[PBEsol] rhombohedral ordered InP0.5Sb0.5 in R3m, +1.5% uniaxial strain along [0001]: D(E) averaged from about 0.2 eV below to about 0.2 eV above E_F = 0.051 states/eV per atom, energy difference ΔE with respect to the unstrained lattice = 1.532 meV/atom, uniaxial normal stress (compression negative) = 1.284 GPa
[GFN1-xTB (tight binding)] SnSiGe2 in P3m1, -0.75% biaxial strain in the (0001) plane: cell volume per atom = 25.2 Å³/atom
[HSEsol] ScGe2SbS5 in P3m1: calculated lowest direct bandgap = 1.080 eV
[PBEsol] CuPt-ordered InAlP2 in R3m: cell length a = 4.009 Å, c-axis lattice parameter = 19.66 Å, theoretical density = 3.708 g/cc, mean distance to the closest neighbouring atom = 2.408 Å
[PBEsol] rhombohedral Ga5AlP2As4 in R3: hole effective mass m_h* harmonically averaged over directions = 0.179 m_0
[PBE] orthorhombic ordered Ga0.5Al0.5P0.5Sb0.5 in Pmm2 (remark: doubtful: the gap is so narrow that the bands may be inverted): average electron effective mass = 0.15 m_0
[PET-OMat-S (machine-learned potential)] GeBiSbTe4, sheet, +2% uniaxial strain in its plane, at right angles to a shortest lattice vector: energy difference ΔE with respect to the unstrained lattice = 1.602 meV/atom, σ_2D (uniaxial, tensile positive) = 1.068 N/m
[LDA] monoclinic ordered InGa0.5Al0.5O3 in Cm, +2% biaxial strain in the (001) plane, other dimensions held: hole effective mass m_h* harmonically averaged over directions = 3.822 m_0
[revPBE] cubic Cs2RbLaCl6 in Fm-3m: calculated lowest direct bandgap = 4.875 eV
[r²SCAN] trigonal TaV2MoCN3 in P3m1, +1.2% biaxial strain in the (0001) plane: DOS at E_F = 0.263 states/eV per atom, energy difference ΔE with respect to the unstrained lattice = 5.714 meV/atom, half-trace of the in-plane stress tensor (compression negative) = 7.871 GPa
[PBEsol] orthorhombic ordered Sn0.75Si0.25O2 in Immm: hole effective mass m_h* harmonically averaged over directions = 1.375 m_0, G_VRH = 90.33 GPa, VRH-averaged elastic modulus E = 236.2 GPa, ν_H = 0.308, longitudinal wave velocity of the polycrystalline aggregate = 7.129 km s⁻¹
[LDA] hexagonal ordered In0.5Ga0.5S in P-6m2, at 1 GPa: cell volume per atom = 22.2 Å³/atom
[HSE06@PBE] orthorhombic AlNbO4 in Cmmm, +3% uniaxial strain along [001]: calculated band gap = 3.62 eV
[r²SCAN] cubic LuCu2Tl in Fm-3m: D(E) averaged from about 0.2 eV below to about 0.2 eV above E_F = 0.278 states/eV per atom, Fermi velocity averaged over the Fermi surface = 8.334 10⁵ m/s
[PBEsol] tetragonal ordered SnS0.5Se0.5 in P4/mmm (remark: without LO-TO splitting): highest optical phonon frequency at Γ = 98 1/cm
[PBEsol] monoclinic TiNbMo2N4 in Cm, at 1.5 GPa: D(E) averaged from about 0.2 eV below to about 0.2 eV above E_F = 0.445 states/eV per atom